When S solute at the Σ19(116)[1-10] symmetric tilt GB in bcc Mo (solute in interstitial positions, 3.27 per nm² of boundary area) is calculated with r2SCAN + Landauer transport (remark: this method missed its lab check on pure metals' clean boundaries; the solute changed the boundary's structure; may not be converged), the ΔγGB (specific resistance change from the clean GB) is 0.33 fΩ m², the specific resistance is 1.18 fΩ m², the average electron reflection coefficient is 59.4 % and the Landauer conductance per unit cross-sectional area is 0.5030 ×10¹⁵ S/m².
When the N_{O}-Ca_{Hf} associate in monoclinic HfO2 (charge +2, at a 3-fold site of O, C1 symmetry, local vibrational mode: the highest of 2) is calculated with PBEsol at r2SCAN's lattice (remark: its lab check passed, but had no case like this), the harmonic vibrational frequency is 1050 cm⁻¹.
We ran RPBE on rescaled r2SCAN geometries on (111) cleavage through a layer of substitutional S on Cu sites in cubic Cu in Fm-3m (1 S per 4 primitive in-plane unit cells (planar density 4.52 × 10¹⁴ cm⁻²), electrically neutral cell, fracture plane between layers initially 2.06 Å apart) (remark: the same calculation in r2SCAN missed its lab check) and found that its change in relaxed cleavage energy per sulfur atom (energy of segregation from the crystal to the cleaved surface, negative means embrittlement) is -1.21 eV and its relaxed (W_sep − W_sep,pure)/W_sep,pure is -37.4 %.
We ran PBE0-D3(BJ) on gaseous SbMe2 and found that its molecular dipole moment is 0.82 D, its E_HOMO is -5.53 eV, its calculated HOMO–LUMO gap is 3.17 eV, its E_ZPVE is 187.7 kJ mol⁻¹, its molar entropy under standard conditions of pressure, 298 K is 322 J/(mol K) and its harmonic wavenumber of the most intense infrared absorption is 522 cm⁻¹.
We ran ωB97X-D3(BJ) on gaseous GeCl3(OSiH3)⁺ (doublet, cation of: trichloro(siloxy)germane) (remark: the ion is at best metastable) and found that its vibrational zero-point energy is 0.889 eV.
We ran HSE06-D3(BJ)//r2SCAN+rVV10 on the reaction [C2H3O2]* + Ru(EtCp)2 → EtCp* + [C2H3O2]Ru(EtCp) (Ru(EtCp)2 = bis(ethylcyclopentadienyl)ruthenium) at a full inhibitor layer of acetic acid (bound by AcOH + NH2* → C2H3O2* + NH3; 4.3 per nm²), less one molecule per cell, on amorphous Si3N4 with surface densities of 4.3 NH2 and 4.3 NH per nm² (1.16 nm² periodic slab model) (remark: not checked against measurements; from a constrained structure, not a true saddle; its edge-sharing tetrahedra may be unusually reactive; one patch of a glass that a learned potential made; the slab has a lower form) and found that its ΔE‡ relative to the separated reactants is 4.54 eV and its reaction barrier from the adsorbed state is 5.52 eV.
We ran optB88-vdW//rev-vdW-DF2 on the NiSi(111) surface reaction SiI2N(C(CH3)(NCH(CH3)2))(CH(CH3)2) → SiIN(C(CH3)(NCH(CH3)2))(CH(CH3)2) + I (Ni/Si termination, all species adsorbed) (remark: not checked against measurements; the surface itself rearranges) and found that its reaction energy for separately adsorbed reactants and products is -0.57 eV.
When V_O with 2 added H near the a-HfO2/a-InGaZn4O7 interface (distance from interface 1 into the amorphous HfO2: 1.8 Å) is calculated with TASK (remark: one site in one model; one charge is only metastable; the same calculation in HSE06 missed its lab check), the (+2/0) charge transition level above the VBM of amorphous InGaZn4O7 is 2.52 eV.
When H2 on Ru(0001) is calculated with rev-vdW-DF2, the smallest bond length between H of the adsorbate and Ru of the surface is 1.74 Å and the H–H bond length in the adsorbate is 0.92 Å.
When a pair of neutral Si and Pt atoms in vacuum (collision: head-on, energy: CM frame, electronic state: lowest found) is calculated with scalar-relativistic r2SCAN (remark: not checked against measurements), the distance of closest approach at 1000 eV is 0.574 Å and the distance of closest approach at 3000 eV is 0.402 Å.
We ran HSE on a Ta_{Si} center in diamond cubic Si in Fd-3m (charge-neutral, 1 unpaired spin) (remark: rough, as its electronic state depends on the k-points) and found that its separation between the tantalum atom and each of its 4 nearest silicon atoms is 2.50 Å and its longitudinal force constant ΦL(Ta–Si) for the 4 Si atoms nearest to Ta is 10.2 eV/Å².
We ran rev-vdW-DF2 on the band of the symmetric C-H stretch of CH3 bonded to Si (9 modes per cell) on amorphous SiO2 with 2.1 OSiMe3 and 2.1 OH per nm² (1.5 nm² cell) (remark: such values missed their lab check in r2SCAN+rVV10; one small patch, and a learned potential made the glass) and found that its intensity-weighted band center in the harmonic approximation is 2934 cm⁻¹.